Calculated properties

Within PBE0-D3(BJ), the gas-phase reaction MoO2Cl2(NH3) → MoO2Cl2 + NH3 (remark: this method missed its lab check) is found to have a bond dissociation enthalpy at 298 K of 66.6 kJ/mol and a reaction entropy at 298 K and 1 bar of 142 J/(mol K).
a shorted capacitor of wurtzite Al0.67Sc0.33N (0001) between Al-ended IrAl(001) electrodes (8 cation planes thick, ordered alloy with zigzag chains of the rarer cation, CsCl-type IrAl strained to fit the film, abrupt single-domain model) was studied in PBEsol on r²SCAN+rVV10 geometries (remark: the same calculation in HSE06 missed its lab check; the electrode is strained by up to 5.7%; a band edge may be pinned at the Fermi level), where its electron barrier (interface that the polarization points away from) equals 0.16 eV, its electron barrier (interface that the polarization points toward) equals 1.28 eV, its hole barrier (interface that the polarization points away from) equals 2.79 eV and its hole barrier (interface that the polarization points toward) equals 1.68 eV.
Si on Zr's site in monoclinic ZrO2 (P21/c) (charge +1, spin 1/2, about C1 symmetry, nucleus: O with 3 Zr at 2.08 to 2.17 Å, 2.71 Å from the atom with the most spin) was studied in DD-PBE0 on HSE06 geometries, where its isotropic ¹⁷O hyperfine coupling a equals -5.25 MHz, its axial ¹⁷O hyperfine coupling b (A∥ = a + 2b) equals -4.99 MHz, its quadrupole coupling eQVzz/h of ¹⁷O equals 1.04 MHz and its net spin on the atom (in its Voronoi cell) equals 0.027 electrons.
An O atom (bonded to 1 In, 1 Ga and 2 Zn; 3.00 Å from the defect) at an O vacancy (charge 0; the missing O was bonded to 1 Ga and 2 Zn; nearest metals Ga at 1.5 Å, Zn at 1.6 Å, Zn at 2.6 Å, Ga at 2.9 Å and Zn at 3.7 Å) in non-crystalline In–Ga–Zn oxide with [In]:[Ga]:[Zn] = 1:3:6 was studied in LAK on r²SCAN geometries (remark: such values missed their lab check; a learned potential made the glass; includes a lasting rearrangement of the glass), where its quadrupole coupling C_Q of ¹⁷O equals 4.19 MHz.